Computed values

We ran HSE06 on interstitial Ag in cubic SrTiO3 (Pm-3m) and found that its distance from the Ag atom to its nearest neighbour, O (charge +3) is 1.96 Å, its distance from the Ag atom to its nearest neighbour, O (charge +2) is 2.08 Å and its distance from the Ag atom to its nearest neighbour, O (charge +1) is 2.18 Å. When a silver-on-zirconium substitution in Pb₂ZrTiO₆ (R3m, no. 160) is calculated with r2SCAN, the distance from the Ag atom to its nearest neighbour, O (charge -2) is 2.12 Å, the displacement of the Ag atom from the lattice site (charge -2) is 0.13 Å, the distance from the Ag atom to its nearest neighbour, O (charge -3) is 2.13 Å and the displacement of the Ag atom from the lattice site (charge -3) is 0.46 Å. We ran r2SCAN on a silver-on-titanium substitution in tetragonal BaTiO₃ (remark: the perfect host is probably unstable at 0 K; this charge state isn't settled) and found that its distance from the Ag atom to its nearest neighbour, O (charge -1) is 2.02 Å and its displacement of the Ag atom from the lattice site (charge -1) is 0.11 Å.